First-principles data

| Crystal | Symmetry | Case | Theory | Remark | Result |
|---|---|---|---|---|---|
| (010) MnFe3 surface | Cmmm | 7.9 Å film | PBEsol | doubtful | electron work function 4.92 eV |
| ordered W0.75Mo0.25 | Cmmm | Cr_Mo defect, 11.1% Cr | PBE | - | electronic density of states near the Fermi level (within about 0.4 eV) 0.537 states/eV per atom |
| (11-20) Pb5S3SeTe surface | R3m | 8.6 Å film | PBE | - | CBM depth below vacuum 3.46 eV |
| VO2 (vanadium(IV) oxide) | - | (100)-cut slab, about 9 Å thick, with Se for the outermost O | PBE | - | magnetic moment 0.35 μB/atom |
| Ge2SiN4 | P2_1/m | Bi_Ge defect (site 2 of 2), 1 in 8 | PET-OMat-S (machine-learned potential) | - | substitution energy 5.03 eV |
| HfTaSe4 | - | Cl_Se defect (next to 1 Hf and 2 Ta) in a sheet, under -3% of biaxial strain in its plane, 12.5% Cl | LDA (VWN) | - | electronic density of states near the Fermi level (within about 0.4 eV) 0.403 states/eV per atom |
| BiInI2Br4 | P1 | nanosheet, 2 layers | rVV10 | - | average nearest-neighbor distance ⟨d_NN⟩ 2.833 angstrom; geometric thickness (center to center of the outermost atoms) 10.21 angstrom; average interlayer distance d 6.532 angstrom |
| (11-20) Na3Ag2Cl5 surface | R-3m | 8.1 Å film | PET-MAD-S 1.6 (machine-learned potential) | - | surface energy 0.36 J m-2 |
| GeC3 | P-4m2 | - | PET-OMat-S (machine-learned potential) | - | V/N 8.7 Å3/atom |
| PdPt5Ge3 | Amm2 | (010) surface, 5.8 Å film | PBE | - | electronic density of states near the Fermi level (within about 0.2 eV) 0.549 states/eV per atom |
| TaSnS4 | P2/m | nanosheet, 3 layers | LDA | - | electron work function 5.81 eV |
| MoReS4 | Pmma | Re_Mo^0 defect, 24-atom cell, from the pure elements | PET-MAD-S 1.6 (machine-learned potential) | doubtful: it includes the strain energy of another functional's geometry | E_f 1.79 eV |